Compound & Symmetry & Case & Method & Remark & Result \\
\hline
Cd2HgZnTe4 & P1 & - & PBEsol & - & atomic volume 32.6 Å^3/atom \\
cubic Ba2ScFeO6 & Fm-3m & neutral scandium monovacancy (V_Sc), 40-atom cell & PBEsol+DMFT & not the ground state & maximum dynamically screened moment of a d shell in the paramagnetic state 2.789 μ_B; largest instantaneous d-shell moment m_inst 3.085 μ_B \\
tetragonal Mg4La5Al & P4/mmm & - & PBEsol & - & atomic volume 29.1 Å^3/atom \\
tetragonal ScHfIr2 & P4/mmm & iridium-site silver (Ag_Ir), 1 in 16 & r2SCAN & - & density of states within about 0.4 eV of the Fermi energy 0.553 states/eV per atom \\
tetragonal LaIrAl3 & I4mm & (100)-oriented surface, 4.3 Å film & MGGAC & - & work function 3.00 eV \\
tetragonal Y2AgAl8 & P4/mmm & - & r2SCAN & - & density of states within about 0.4 eV of the Fermi energy 0.322 states/eV per atom \\
hexagonal SrPt3Si2 & P6/mmm & - & r2SCAN & - & unit cell dimension a 5.668 Å; c-axis lattice parameter 3.780 Å \\
cubic YbB6 & Pm-3m & (110)-oriented surface, 11.6 Å film & HSE06 & doubtful: it includes the strain energy of another functional's geometry & specific surface energy 3.36 J/m2 \\